DFT results

| Formula | Space group | Functional | Bulk modulus [GPa] |
|---|---|---|---|
| CsKNa2Se2 | P4mm | PET-OMat-S (machine-learned potential) | 18 |